Computed values

Compound	Case	Functional	Remark	Result
anatase TiO2 with 2 Sc for Ti and 1 O vacancy in 8 formula units	lowest arrangement found, stress-free, space group P1, the ideal anatase cell's axes a ≤ b	PBEsol on r²SCAN+rVV10 geometries	not checked against measurements; the anatase cell is probably only metastable; the anatase cell is partly reconstructed	average oxygen Born charge along a -2.64 e; mean Born charge of oxygen in the b direction -2.48 e; mean Z*<sub>cc</sub>(O) -2.60 e
cell of 16 MgO formula units in the NaCl structure with 4 Be substituting for Mg	-2% equibiaxial strain in the (001) film plane, single quasirandom cell in space group P1, a ≤ b in the pseudocubic frame	PBEsol on r²SCAN+rVV10 geometries	not checked against measurements	average oxygen Born charge along a -1.94 e; mean Born charge of oxygen in the b direction -1.95 e; mean Z*<sub>cc</sub>(O) -1.95 e
Si-substituted anatase TiO<sub>2</sub> (3 Si on Ti sites per 8 formula units)	single SQS, zero stress, space group P2, ideal anatase axes with a ≤ b	PBEsol on r²SCAN+rVV10 geometries	not checked against measurements	average oxygen Born charge along a -2.64 e; mean Born charge of oxygen in the b direction -2.64 e; mean Z*<sub>cc</sub>(O) -2.48 e
Mg-doped anatase TiO<sub>2</sub> with 1 Mg substituting for Ti and 1 oxygen vacancy per 16 formula units	zero-stress geometry in Pm, lowest-energy atomic arrangement found, directions of the perfect anatase cell, taking a ≤ b	PBEsol on r²SCAN+rVV10 geometries	not checked against measurements	average oxygen Born charge along a -3.17 e; mean Born charge of oxygen in the b direction -2.97 e; mean Z*<sub>cc</sub>(O) -2.78 e
Ruddlesden-Popper Sr3Zr2O7	(001) film at 0% biaxial strain, space group Cmc21, the ideal Ruddlesden-Popper cell's axes a ≤ b	PBEsol on r²SCAN+rVV10 geometries	not checked against measurements	average oxygen Born charge along a -2.71 e; mean Born charge of oxygen in the b direction -2.71 e; mean Z*<sub>cc</sub>(O) -2.64 e
(Al, F) co-doped rutile TiO<sub>2</sub> with 1 Al replacing Ti and 1 F replacing O in 8 formula units	most stable configuration found, (110)-oriented film coherently strained on MoO<sub>2</sub>, P1 symmetry, ideal rutile axes with a ≤ b	PBEsol on r²SCAN+rVV10 geometries	not checked against measurements	average oxygen Born charge along a -2.55 e; mean Born charge of oxygen in the b direction -2.50 e; mean Z*<sub>cc</sub>(O) -3.31 e; average fluorine Born charge along a -1.35 e; mean Born charge of fluorine in the b direction -1.52 e; mean Z*<sub>cc</sub>(F) -1.76 e
rutile TiO<sub>2</sub> supercell (8 formula units) containing 1 oxygen vacancy and 2 Ga substituting for Ti	most stable configuration found, (101)-oriented film pseudomorphic on IrO<sub>2</sub>, P1 symmetry, axes of the ideal rutile cell	PBEsol on r²SCAN+rVV10 geometries	not checked against measurements; for one orientation of the dopants	average oxygen Born charge along a -2.84 e; mean Born charge of oxygen in the b direction -2.70 e; mean Z*<sub>cc</sub>(O) -3.19 e
Ruddlesden-Popper Ca4Sn3O10	stress-free, space group P21/c, the ideal Ruddlesden-Popper cell's axes a ≤ b	PBEsol on r²SCAN+rVV10 geometries	not checked against measurements; the Ruddlesden-Popper cell can't hold tilts that may lower it	average oxygen Born charge along a -2.22 e; mean Born charge of oxygen in the b direction -2.22 e; mean Z*<sub>cc</sub>(O) -2.16 e
anatase TiO2 with 1 Si for Ti in 8 formula units	(001) film at -2% biaxial strain, space group P-42m, the ideal anatase cell's axes a ≤ b	PBEsol on r²SCAN+rVV10 geometries	not checked against measurements; its symmetry isn't settled	average oxygen Born charge along a -3.04 e; mean Born charge of oxygen in the b direction -3.04 e; mean Z*<sub>cc</sub>(O) -2.65 e
Ruddlesden-Popper Ba3Zr2O7	(001) film at 0% biaxial strain, space group I4/mmm, the ideal Ruddlesden-Popper cell's axes a ≤ b	PBEsol on r²SCAN+rVV10 geometries	not checked against measurements; functionals give different space groups	average oxygen Born charge along a -2.83 e; mean Born charge of oxygen in the b direction -2.83 e; mean Z*<sub>cc</sub>(O) -2.83 e
perovskite SrHfO3 with 1 Sc for Hf and 1 Ta for Hf in 8 formula units	lowest arrangement found, stress-free, space group P-1, pseudocubic axes a ≤ b ≤ c	PBEsol on r²SCAN+rVV10 geometries	not checked against measurements	average oxygen Born charge along a -2.73 e; mean Born charge of oxygen in the b direction -2.76 e; mean Z*<sub>cc</sub>(O) -2.77 e
Ga-doped rutile TiO<sub>2</sub> with 1 Ga replacing Ti and 1 interstitial H per 8 formula units	most stable configuration found, cell and ions fully relaxed, P1 symmetry, ideal rutile axes (a ≤ b)	PBEsol on r²SCAN+rVV10 geometries	not checked against measurements	average oxygen Born charge along a -2.81 e; mean Born charge of oxygen in the b direction -2.87 e; mean Z*<sub>cc</sub>(O) -3.35 e; average hydrogen Born charge along a 0.76 e; mean Born charge of hydrogen in the b direction 0.58 e; mean Z*<sub>cc</sub>(H) 0.44 e
rutile TiO<sub>2</sub> with 1 Ti replaced by Si in a supercell of 8 formula units	P1 structure, (101) film constrained to the MoO<sub>2</sub> lattice, directions refer to the ideal rutile unit cell	PBEsol on r²SCAN+rVV10 geometries	not checked against measurements	average oxygen Born charge along a -2.39 e; mean Born charge of oxygen in the b direction -2.51 e; mean Z*<sub>cc</sub>(O) -3.44 e
(001)-stacked superlattice of MgO and BeO, both in the sodium chloride structure	alternating slabs 5 and 1 cation planes thick, cell and ions relaxed without stress, sp. gr. P21, pseudocubic axes ordered a ≤ b	PBEsol on r²SCAN+rVV10 geometries	not checked against measurements; functionals give different space groups	average oxygen Born charge along a -1.92 e; mean Born charge of oxygen in the b direction -1.96 e; mean Z*<sub>cc</sub>(O) -1.98 e
Ruddlesden-Popper phase Ba<sub>3</sub>Ti<sub>2</sub>O<sub>7</sub>	stress-free, space group Fmm2, the ideal Ruddlesden-Popper cell's axes a ≤ b	PBEsol on r²SCAN+rVV10 geometries	not checked against measurements	average oxygen Born charge along a -2.96 e; mean Born charge of oxygen in the b direction -2.96 e; mean Z*<sub>cc</sub>(O) -2.81 e